Calculated properties

BEEF-vdW run on AuPt5 [P4/mmm] (remark: without LO-TO splitting) finished: highest optical phonon frequency at Γ = 169 1/cm